Calculated properties

## (010) PtNi3Si4 surface [P21/m], 6.8 Å slab
r²SCAN results
surface energy γ: 1.7 J/m²

## MgSc2Ge2 [P4/mbm], neutral germanium vacancy (VGe), 30-atom cell, chemical potentials of the pure elements
HSE06 results
remark: doubtful: it includes the strain energy of another functional's geometry
E_f: 2.3 eV

## NbW3Se7Te [P3m1], neutral W vacancy (site 2 of 3), 48-atom cell, from the pure elements
rVV10 results
E_f: 2.5 eV

## Ag2CdSiSe4 [I-42m]
r²SCAN results
lattice parameter a: 5.840 Å
c-axis length: 12.07 Å

## TaNb4C5 [R-3m], neutral C vacancy (site 2 of 3), 40-atom cell
r2SCAN+SOC results
electronic DOS in a window of about ±0.4 eV centered on the Fermi energy: 0.358 states/eV per atom

## In2Ga3As2Sb3 [Cm], substitutional tin on the arsenic site (SnAs) (next to 4 Ga), 1 out of 6
HSE06 results
calculated width of the largest electronic gap close to EF: 0.305 eV
calculated HOMO-LUMO energy gap ΔEHL: 0.000 eV

## La5PSe4 [I4/mmm]
HISS results
calculated VBM–CBM gap: 0.0 eV

## ScSbSe2Te, substitutional arsenic on the tellurium site (AsTe) (next to 3 Sb) in a sheet, 1 out of 6
HSE06 results
calculated width of the largest electronic gap close to EF: 1.334 eV
calculated HOMO-LUMO energy gap ΔEHL: 0.000 eV